DFT results

Crystal  Case  Theory  Remark  Result
boron replacing one silicon atom in the outermost layer of the (0001) surface of Ti₅Si₃ terminated by silicon and titanium  -  BEEF-vdW on rescaled rev-vdW-DF2 geometries  the same calculation in rev-vdW-DF2 missed its lab check on pure metals  E_form(B_Si) with respect to BH₃(g) − 3/2 H₂(g) and solid Si 0.32 eV; segregation energy ΔE_seg referenced to a like site 5.1 Å beneath the surface (negative values favour this site) 0.00 eV
perovskite SrHfO₃ with 2 Y substituting for Sr and 1 Sr vacancy per 8 formula units  lowest-energy configuration found, zero stress, space group Pm, pseudocubic axes with a ≤ b ≤ c  PBEsol on r²SCAN+rVV10 geometries  not checked against measurements  mean Z*aa(Hf) 5.46 e; average Hf Born charge Z* parallel to b 5.61 e; mean Hf Born charge Z* parallel to the c axis 5.69 e; mean Z*aa(O) -2.65 e; average O Born charge Z* parallel to b -2.68 e; mean O Born charge Z* parallel to the c axis -2.74 e
amorphous Si₃N₄, surface groups: 4.3 NH₂/nm² + 4.3 NH/nm²  reaction N-H* + Ru(tmm)(CO)3 → N-Ru(CO)3(tmm·H)* (Ru(tmm)(CO)3 = tricarbonyl(trimethylenemethane)ruthenium) at a full inhibitor layer of CF3COOH (bound by CF3COOH + NH2* → C2O2F3* + NH3; 3.4 per nm²), cell footprint 1.16 nm²  optB88-vdW//r²SCAN+rVV10  not checked against measurements; its edge-sharing tetrahedra may be unusually reactive; one patch of a glass that a learned potential made; the slab has a lower form  reaction energy with the products still adsorbed, referenced to the separated reactants 0.47 eV
gas-phase reaction BH2Br → BBr + H2  -  PBE0-D3(BJ)  the same calculation in ωB97M-V missed its lab check on main-group barriers  enthalpy of activation at 298 K for a single step 367.6 kJ mol⁻¹; entropy of activation at 298 K and 1 bar for a single step 8 J/(mol K)
In₂O₃ (amorphous)  O atom (bonded to 4 In; 3.63 Å from the defect) at an O vacancy holding two H (charge +2; as one H on metal and a hydroxyl; the missing O was bonded to 4 In; nearest metals In at 2.1 Å, In at 2.5 Å, In at 2.8 Å, In at 2.9 Å and In at 3.5 Å)  DFT-r2SCAN  such values missed their lab check; a learned potential made the glass  electric quadrupole coupling constant C_Q of the O-17 nucleus -1.78 MHz; electric field gradient asymmetry parameter 0.41
bare (110) face of tungsten  reaction [C5H14NSi]* + SiH2I2 → I* + [C5H14NSi]SiH2I* at a full inhibitor layer of (dimethylamino)trimethylsilane (bound by SiMe3(NMe2) → SiC5H14N* + ½ H2; 2.0 per nm²), cell footprint 1.48 nm²  r²SCAN+rVV10  not checked against measurements; a product has no bond to the surface, and might desorb; other bonds change too  reaction energy with the products still adsorbed, referenced to the separated reactants -2.15 eV
the aqueous equilibrium [Ni(H2O)6]²⁺ + C5H5N ⇌ [Ni(C5H5N)(H2O)5]²⁺ + H2O  ligand, in any protonation state: pyridine  ωB97M-V/C-PCM//B3LYP-D4 with no outer waters  the same calculation in ωB97M-V/SMD missed its lab check  log10 K_assoc at T = 25 °C 4.1
unsupported (111) nanosheet comprising 5 cationic layers of orthorhombic Pca21-ZrO₂  c as the polar axis, unpassivated  r²SCAN+rVV10  not checked against measurements  E_rel of the parent crystal (reference: bulk monoclinic P21/c) 34.8 meV per cation; vacuum level difference between the polar faces (positive minus negative) -1.44 eV
CaO (rock salt)  stress-free, space group Fm-3m, pseudocubic axes a ≤ b ≤ c  r²SCAN+rVV10  this method missed its lab check  polar soft-mode frequency ωSM along a 291 cm^-1; soft-mode frequency along the b axis 291 cm^-1; soft-mode frequency ωs in the c direction 291 cm^-1; soft-mode fraction of the ionic dielectric constant along a 1; proportion of the ionic dielectric response along b arising from the soft phonon 1; fractional soft-mode contribution to ε_ion along c 1
substitutional F on the O site in amorphous Ga-Zn-O (Ga:Zn = 1:5)  charge +1, as a fluoride ion, with F bonded to Ga at 1.93 Å, Ga at 1.96 Å, Zn at 2.15 Å  DFT-r2SCAN  a learned potential made the glass; a lower form of another sort isn't counted  harmonic wavenumber of the highest localised defect vibration (host immobilised) 426 cm^-1; Bader charge on that F atom -0.79 e
gas-phase protolysis Ir(EtCp)(chd) + N2H4 → Ir(NH2NH)(chd) + EtCpH  EtCpH: 1-ethylcyclopentadiene, chd: 1,3-cyclohexadiene  r²SCAN-D4//ωB97X-D3(BJ)  the same calculation in ωB97M-V missed its lab check on activation energies; the saddle lies below the separated products  enthalpic barrier at 298 K from infinitely separated reactants along the singlet reaction path 109.0 kJ mol⁻¹
gas-phase dissociative ionization e⁻ + Si(NMe2)(OMe) → Si(OMe) + NMe2⁺ + 2 e⁻  -  CCSD(T)//ωB97X-D3(BJ)  not checked against measurements; a ground state's spin is unsure; the ion is taken intact, though it has a lower isomer  thermodynamic threshold (T = 0 K) 12.95 eV
Bi single atom on free-standing graphene with a V_C defect whose 3 nearest-neighbour atoms are substituted by N  -  RPBE on r²SCAN+rVV10 geometries  the same calculation in r2SCAN+rVV10 missed its lab check  Eb at the lowest-energy site, relative to the free atom (positive = bound) 1.32 eV; saddle-point energy for permeation relative to the free atom 3.95 eV; energy of the most strongly bound site measured from the adatom state on the pristine sheet -1.44 eV; energy of the penetration transition state referenced to the adatom on the pristine sheet 3.84 eV
oxygen vacancy in amorphous In–Ga–Zn–O (In:Ga:Zn = 5:1:6)  Δμ = 0 relative to ½O₂, EF = CBM, sample 7 with 162 atoms  DFT-r2SCAN  a learned potential made the glass; not checked against measurements; corrected for the glass's own relaxation  E_f + Em (lowest formation energy, long-range migration barrier), q = +2 2.55 eV
InGaZnO₄ (amorphous)  O atom (bonded to 3 In and 1 Zn; 3.69 Å from the defect) at interstitial H (charge -1; as a hydroxyl; nearest metals Ga at 2.4 Å, Zn at 2.6 Å, In at 2.8 Å, Ga at 3.1 Å and Zn at 3.3 Å)  DFT-r2SCAN  not checked against measurements; a learned potential made the glass; metals trap two of the electrons, and in HSE06 such forms are almost never as stable as charge +1; includes a lasting rearrangement of the glass; without the cell's charged background, about 0.2 eV higher per unit of positive charge; with the core hole its sign may differ  O 1s binding energy shift in the initial-state approximation, relative to the O mean in the pristine film 0.39 eV; O 1s binding energy shift in the initial-state approximation, relative to the same atom without the defect -0.02 eV
surface reaction CH₂C(CH)CH₂_ads → CH₂C(C)CH₂_ads + H_ads on single-crystal Ru(0001)  -  harmonic transition-state theory on RPBE//rev-vdW-DF2  -  log10 of the forward rate constant in s⁻¹ at 200 °C 10.8; log10 of the forward rate constant in s⁻¹ at 300 °C 11.2; log10 of the forward rate constant in s⁻¹ at 400 °C 11.5; common logarithm of the rate constant of the back reaction in s⁻¹ per site, at 300 °C and unit coverages 8.0